1. cubic CeK2O6Te [Fm-3m, #225]: r2SCAN Te 5s PDOS per atom integrated over occupied states 0.7, occupied Te 5s band centre relative to the VBM -8.80 eV, Te 5p PDOS per atom integrated over occupied states 1.2, occupied Te 5p band centre relative to the VBM -4.86 eV, O 2p PDOS per atom integrated over occupied states 4.9, occupied O 2p band centre relative to the VBM -1.88 eV